Calculated properties

When a near-interfacial V_O center in the Al$_{2}$O$_{3}$ (amorphous)/β-Ga$_{2}$O$_{3}$($\bar{2}$01) stack (distance to interface 2 = 5.4 Å, in a-Al$_{2}$O$_{3}$, Al coordination number 3) is calculated with TASK (remark: one site in one model; a metastable level in HSE06; not converged with the cell's size; a lower structure may be missing; the same calculation in HSE06 missed its lab check), the transition level above valence band of β-Ga2O3 (+2/+1) is 3.65 eV.